First-principles data

- rhombohedral F3K2LiMoO3 (R3, #146): HSE06+BSE binding energy of the first direct exciton 3.739 eV, first bright exciton energy E_X 3.514 eV
- NaIn2Br3 (C2/m), C2 order with 50% unlike pairs: DFT-LDA (remark: doubtful) CBM effective mass 0.41 m_e
- monoclinic AgCe2CuO2S2 (P2_1/m, #11): optPBE-vdW largest single-site spin moment (m_max) 0.762 μB
- B1 CTa, -1.2% isotropic strain within the (111) plane: hybrid DFT (HSE06) calculated bandgap energy 0.0 eV
- rhombohedral AgCo (R-3m, #166), at p = 4 GPa: DFT-LDA orbital magnetic moment of the most magnetic element 0.089 μB
- tetragonal Co3Pd2 (P4/mmm, #123): DFT (r2SCAN) calculated bandgap energy 0.0 eV
- orthorhombic Al2Ga3InN6 (C222, #21): DFT (PBEsol) static dielectric constant 10
- triclinic C7H5NS5 (P-1, #2), -1% axial strain in the [100] direction: r2SCAN+D3(BJ) (remark: doubtful) hole conductivity effective mass (directional harmonic mean) 1.707 m_e
- tetragonal AgK5O2Se (P4/mmm, #123), -1% axial strain in the [001] direction: DFT (r2SCAN) (remark: doubtful) CBM effective mass 1.13 m_e
- tetragonal BaO3Ti, +1.8% shear, axes [100] and [001]: SevenNet-0 (machine-learned potential) elastic strain energy 0.328 meV atom⁻¹, σ_shear 1.088 GPa
- trigonal Co2Pt7 (P-31m, #162): HISS (remark: doubtful) atomic volume 15 A^3/atom
- α-Bi2O3 (P21/c), +2% uniaxial strain along [100], other dimensions held: GW (G₀W₀@HSE06) calculated direct gap E_g,dir 3.870 eV [experiment: unstrained Bi2O3 (β, tetragonal, P-421c): band gap 2.58 eV]
- YHf2Al4 (I4/mmm): DFT (r2SCAN) atomic volume 20 A^3/atom
- rhombohedral As3Ga5NSb (R3m, #160): WC density of electronic states g(E) within roughly 0.2 eV on either side of the Fermi level 0.084 states/eV per atom
- VSn2S4Se2 (Cm), no spin: r2SCAN+D3(BJ) atomic volume 23 A^3/atom
- monoclinic InSTl (C2/m, #12): SCAN calculated bandgap energy 0.0 eV
- tetragonal MnPSrZn (P4/nmm, #129): DFT (PBEsol) density of electronic states g(E) within roughly 0.2 eV on either side of the Fermi level 0.547 states/eV per atom, spin polarization near E_F -11.90 %, polycrystalline shear modulus in the Voigt-Reuss-Hill approximation 21.13 GPa, isotropic Young's modulus in the Voigt–Reuss–Hill (VRH) scheme 57.00 GPa, elastic stiffness coefficient c11 105.1 GPa, elastic stiffness coefficient c12 63.46 GPa
- monoclinic Au2CdGeS3Se (Cm, #8): BLYP CBM effective mass 0.30 m_e
- cubic Ba2MgO6Se (Fm-3m, #225), +2.4% isotropic strain within the (001) plane: OFR2 median photon energy hν for optical transitions 8.805 eV, elastic strain energy 8.473 meV atom⁻¹, mean in-plane normal stress in the tension-positive convention 4.491 GPa
- orthorhombic CS2 (Pbcn, #60): HSE06+D3 calculated bandgap energy 4.1 eV
- TiMoS3Se (R3m): r2SCAN+rVV10 ΔE_f -1.2 eV/atom
- trigonal ordered Ga0.5Al0.5P0.25As0.75 (P3m1, #156), +2% strain along [0001], no Poisson relaxation: DFT (PBEsol) CBM effective mass 0.07 m_e
- PtPdZnGa (P4mm), on the lattice of PtPdAgGa: vdW-DF2 density of electronic states g(E) within roughly 0.2 eV on either side of the Fermi level 0.427 states/eV per atom, average v_F 5.819 10⁵ m/s
- Ga3AlNP3 (Pmm2): PET-OMat-S (machine-learned potential) ΔE_f -0.4 eV/atom